Computed values

AlSb in F-43m, rhenium-for-aluminum substitution (Re_Al) | DFT-HSE06 | nearest-neighbour distance dNN of Re (neighbour: Sb), charge -1: 2.58 angstrom | off-centre displacement of the Re atom at charge -1: 0.13 angstrom
GaAlSb2 in P-4m2, rhenium-for-gallium substitution (Re_Ga), an ordered alloy | DFT-HSE06 | nearest-neighbour distance dNN of Re (neighbour: Sb), charge +1: 2.59 angstrom | off-centre displacement of the Re atom at charge +1: 0.03 angstrom | nearest-neighbour distance dNN of Re (neighbour: Sb), charge 0: 2.57 angstrom | off-centre displacement of the Re atom at charge 0: 0.00 angstrom